Ba2CuO3 (space group Immm, orthorhombic), Ce substituting for Ba, 1 out of 10
functional: LDA+SOC
mean density of states in a window of roughly ±0.4 eV centred on E_F: 0.369 states/eV per atom

Te2As2Se (space group R-3m, rhombohedral)
functional: mTASK
calculated E_gap: 0.8 eV
experimental value: Te2As2Se (amorphous): optical gap 0.83 eV (298 K, glass; edge at 15% transmission, 0.178 cm thick (absorption about 8 cm-1), optical transmission)